Computed values

Within DFT-PBEsol, defect chalcopyrite cadmium gallium telluride is found to have a density of 5.763 g/cm³, a mean distance to the nearest neighbour of 2.658 Å, a lattice constant a of 6.103 Å, a lattice constant c of 11.79 Å and a mean distance from the Te site to its 3 nearest neighbours of 2.694 Å. In the lab, it shows a density of 5.77 g/cm³ (defect chalcopyrite) and a = 6.093, c = 11.81 Å (defect chalcopyrite, 298 K).

Within PBE+D3(BJ), NbMoSSe3 (P3m1) is found to have a density of 6.427 g/cm³, a mean distance to the nearest neighbour of 2.518 Å, a lattice constant a of 3.312 Å, a lattice constant c of 12.45 Å and a mean distance from the Nb site to its 6 nearest neighbours of 2.572 Å.

ordered Hf0.5Ti0.5O2 (Cmmm, No. 65) was studied in DFT (LDA), where its density equals 7.242 g/cm³, its mean distance to the nearest neighbour equals 1.966 Å, its lattice constant a equals 6.567 Å, its lattice constant b equals 6.613 Å, its lattice constant c equals 3.066 Å and its shortest distance from Ti to another atom equals 1.938 Å. In experiments on Hf0.5Ti0.5O2 (Pbcn), the density is 7.21 g/cm³.

Ge2SbVO6 (Amm2) was studied in DFT-PBE, where its density equals 4.048 g/cm³, its mean distance to the nearest neighbour equals 1.873 Å, its lattice constant a equals 7.384 Å, its lattice constant b equals 5.971 Å, its lattice constant c equals 7.701 Å and its mean distance from the Ge site to its 5 nearest neighbours equals 2.306 Å.

Within DFT-PBE, AuCdPb8 (C222, No. 21) is found to have a density of 10.53 g/cm³, a mean distance to the nearest neighbour of 3.016 Å, a lattice constant a of 7.130 Å, a lattice constant b of 12.17 Å, a lattice constant c of 7.152 Å and a mean distance from the Cd site to its 8 nearest neighbours of 3.151 Å.

W3Co3SnGeSi2 (Pm, No. 6) was studied in DFT-PBEsol, where its density equals 11.30 g/cm³, its mean distance to the nearest neighbour equals 2.325 Å, its lattice constant a equals 5.971 Å, its lattice constant b equals 3.479 Å, its lattice constant c equals 6.906 Å and its β of the conventional cell equals 91.82 °.

TiTaNbC3 (P3m1, No. 156) was studied in DFT-PBE, where its density equals 9.085 g/cm³ and its mean distance to the nearest neighbour equals 2.208 Å.

PtTe (P63/mmc, No. 194) was studied in DFT-PBEsol, where its density equals 12.53 g/cm³, its mean distance to the nearest neighbour equals 2.788 Å, its lattice constant a equals 4.221 Å, its lattice constant c equals 5.545 Å and its shortest distance from Pt to another atom equals 2.773 Å. When it is measured, a = 4.111, c = 5.446 Å (NiAs type).

H2InFeSe4 (Pm) was studied in DFT-PBEsol, where its density equals 5.261 g/cm³, its mean distance to the nearest neighbour equals 2.071 Å, its lattice constant a equals 3.704 Å, its lattice constant b equals 4.746 Å, its lattice constant c equals 8.962 Å and its β of the conventional cell equals 101.8 °.

Within DFT-PBEsol, B1 scandium nitride ((001) biaxial strain, ε = +1.5%) is found to have a density of 4.280 g/cm³, a mean distance to the nearest neighbour of 2.220 Å, a shortest distance from N to its first shell of neighbours of 2.220 Å, a longest distance from N to its first shell of neighbours of 2.270 Å and a strain normal to the (001) plane of -0.724 %. Measurements on unstrained ScN (cubic, Fm-3m) find a density of 4.21 g/cm³ (theoretical density).

ordered ZrSi1.5Ge1.5C (R3m, No. 160) was studied in DFT-PBE, where its density equals 4.771 g/cm³, its mean distance to the nearest neighbour equals 2.205 Å, its lattice constant a equals 3.339 Å, its lattice constant c equals 55.00 Å and its mean distance from the Zr site to its first shell of neighbours equals 2.540 Å.

Within DFT-PBE, Mg2GeZnO4 (P4mm, No. 99) is found to have a density of 4.362 g/cm³, a mean distance to the nearest neighbour of 2.102 Å, a lattice constant a of 3.015 Å, a lattice constant c of 10.50 Å and a mean distance from the Ge site to its 6 nearest neighbours of 2.361 Å.

Within DFT-r2SCAN, ordered Cd0.5Zn0.5O (Cm, No. 8) (initial space group Cm, form 2) is found to have a density of 6.221 g/cm³, a mean distance to the nearest neighbour of 2.029 Å, a lattice constant a of 12.40 Å, a lattice constant b of 3.406 Å, a lattice constant c of 6.001 Å and a β of the conventional cell of 117.9 °.

Zn3Bi2 (Pn-3m, No. 224) was studied in DFT-PBE, where its density equals 7.145 g/cm³, its mean distance to the nearest neighbour equals 2.851 Å, its lattice constant a equals 6.584 Å and its mean distance from the Zn site to its 4 nearest neighbours equals 2.851 Å.

InGa2AsSb2 (I-4m2, No. 119) was studied in DFT-PBEsol, where its density equals 5.572 g/cm³, its mean distance to the nearest neighbour equals 2.607 Å, its lattice constant a equals 4.309 Å, its lattice constant c equals 18.38 Å and its mean distance from the As site to its 4 nearest neighbours equals 2.533 Å.

In3B3N5As (P3m1) was studied in DFT-PBE, where its density equals 5.852 g/cm³, its mean distance to the nearest neighbour equals 1.852 Å, its lattice constant a equals 3.240 Å, its lattice constant c equals 16.29 Å and its mean distance from the N site to its first shell of neighbours equals 1.920 Å.

ordered SrZr0.5Ti0.5O3 (P4/mbm, No. 127) was studied in DFT-PBEsol, where its density equals 5.362 g/cm³, its mean distance to the nearest neighbour equals 2.113 Å, its lattice constant a equals 5.613 Å and its lattice constant c equals 8.065 Å.

Within DFT-r2SCAN, zinc tin antimonide (ZnSnSb2) (I-42d, No. 122) is found to have a density of 5.623 g/cm³, a mean distance to the nearest neighbour of 2.693 Å, a lattice constant a of 6.313 Å, a lattice constant c of 12.67 Å and a mean distance from the Sb site to its 4 nearest neighbours of 2.740 Å. In the lab, ZnSnSb2 (I-42d) shows a density of 5.752 g/cm³ (chalcopyrite, X-ray) and a = 6.273, c = 12.546 Å (chalcopyrite, 298 K).

Within DFT-PBE, Co2PtO4 (Imma, No. 74) (remark: not the ground state) is found to have a density of 7.971 g/cm³, a mean distance to the nearest neighbour of 2.000 Å, a lattice constant a of 5.811 Å, a lattice constant b of 6.157 Å, a lattice constant c of 8.779 Å and a mean distance from the Pt site to its 6 nearest neighbours of 2.055 Å.

ordered In0.75Al0.25Sb (P3m1, No. 156) was studied in DFT-PBE, where its density equals 5.112 g/cm³, its mean distance to the nearest neighbour equals 2.803 Å, its lattice constant a equals 4.606 Å, its lattice constant c equals 15.18 Å and its mean distance from the Sb site to its first shell of neighbours equals 2.826 Å.

CuBiO2 (P4mm, No. 99) was studied in DFT-PBE, where its density equals 8.351 g/cm³, its mean distance to the nearest neighbour equals 2.128 Å, its lattice constant a equals 4.072 Å, its lattice constant c equals 3.652 Å and its mean distance from the Cu site to its 4 nearest neighbours equals 2.065 Å.

arsenic (As) (P63/mmc, No. 194) was studied in r2SCAN+D3(BJ), where its density equals 6.241 g/cm³, its mean distance to the nearest neighbour equals 2.732 Å, its lattice constant a equals 3.609 Å, its lattice constant c equals 3.534 Å and its shortest distance from As to another atom equals 2.732 Å. When As (grey α, R-3m) is measured, the density is 5.778 g/cm³ (298 K).

Within DFT (LDA), tetragonal double perovskite Sr2CdWO6 is found to have a density of 7.155 g/cm³, a mean distance to the nearest neighbour of 2.067 Å, a lattice constant a of 5.645 Å, a lattice constant c of 8.266 Å and a mean distance from the Cd site to its 6 nearest neighbours of 2.224 Å.

CuFeHf2O6 (R3, No. 146) was studied in DFT-PBE, where its density equals 7.945 g/cm³, its mean distance to the nearest neighbour equals 2.040 Å, its lattice constant a equals 5.389 Å, its lattice constant c equals 14.27 Å and its mean distance from the Hf site to its 6 nearest neighbours equals 2.110 Å.